Computed values

[AM05] Hf3Sr2BaO9 in No. 123: V/N = 14.0 Å³/atom
[PET-MAD-S 1.6 (machine-learned potential)] Cu2C in No. 58 (remark: doubtful: it relaxed to a cell whose proportions differ from the given one's by over 8%): V/N = 10.7 Å³/atom
[DFT (PBE)] PtFeSi4 in No. 166: V/N = 14.5 Å³/atom
[DFT (PBEsol)] Fe3Mn3Ge2 in No. 187, [0001] axis strained uniaxially by -1.5%: V/N = 11.4 Å³/atom